DFT results

GGA-PBEsol run on ordered Ga0.25Al0.75P0.75Sb0.25 [P3m1], zinc-for-gallium substitution, on 1 of 4 sublattice sites (remark: doubtful: the moment doesn't fit the electron count, so bands are partly filled on this k-mesh) finished: net spin moment of the cell = 0.555 μB, largest spin moment on one atom = 0.065 μB
PET-OMat-S (machine-learned potential) run on Rh3Ta2 (010) [Fdd2], slab thickness = 6.6 Å finished: surface energy = 2.53 J/m2
GGA-PBEsol run on Au2CaSr2 [P4/mbm], tantalum-for-calcium substitution, on 1 of 6 sublattice sites finished: substitution energy = 3.34 eV
GGA-PBEsol run on MoNb, (110) slab, ca. 9 Å thick, outermost niobium exchanged for titanium finished: mean distance to the nearest neighbour = 2.634 Å, height between the outermost atoms = 6.667 Å, distance from a replaced site to the nearest atom of the rest of the film = 2.705 Å
HSE run on Li3NbO4 [I-43m] finished: computed widest gap near the Fermi level = 5.508 eV, computed gap between filled and empty levels = 5.508 eV
GGA-PBEsol run on N2VY [P63/mmc] (remark: without LO-TO splitting) finished: highest zone-center phonon frequency = 692 cm-1
MS-PBEl run on Ag3PSe4 [Pmn21], niobium-for-silver substitution (site 2 of 2), on 1 of 12 sublattice sites (remark: doubtful: it includes the strain energy of another functional's geometry) finished: substitution energy = 0.02 eV
r²SCAN run on Ba4Ca5Sr4 [I4/m] finished: computed band gap = 0.00 eV